{"formula": "rutile (titanium dioxide)", "case": "interstitial Mo", "xc": "G0W0@r2SCAN + r2SCAN relaxation energies", "remark": "a lower state may be missing; less sure for a partly filled d or f shell; an unsure finite-size correction; the host's gap is unsure; the guest may have taken a host atom's site; not converged with the cell's size; not checked against measurements", "(+6/+4) charge transition level above the VBM [eV]": 2.24}